Computed values

Compound; Space group; Case; Functional; Strain energy [meV/atom]; avg. in-plane stress (+ = tension) [GPa]
ordered ScGa₀.₅Al₀.₅O₃; P-6m2; -2.4% biaxial strain in the (11-20) plane; SevenNet-0 (machine-learned potential); 10.94; -6.617